DFT-PBE predicts that Ba2ScPaO6 (space group No. 225) has a calculated least direct gap of 3.45 eV.

r2SCAN+U+rVV10 predicts that Rb<sub>2</sub>MnTiCl<sub>6</sub> (space group C2/m, no. 12) has a density of 3.09 g/cm³.

DFT-r2SCAN gives ScTiRh<sub>2</sub> (space group I4/mmm, no. 139) a density of 7.94 g/cm³, an energy above competing phases of 45 meV/atom, a cohesive energy of 5.80 eV/atom and a states at Fermi level of 0.74 per eV per atom.

r2SCAN+U gives LiMn<sub>3</sub>O<sub>4</sub> (space group Cmmm, no. 65) a volume of 10.1 Å³ per atom.